Computed values

CoCl₂ on the mixed cobalt/silicon-terminated CoSi₂ (110) surface
functional: rev-vdW-DF2
minimum bond length from adsorbed-species cobalt to surface silicon: 2.18 Å
shortest adsorbate-surface Co-Co bond length: 2.46 Å
minimum bond length from adsorbed-species chlorine to surface cobalt: 2.33 Å
Co-Cl bond length of the adsorbed species: 2.15 Å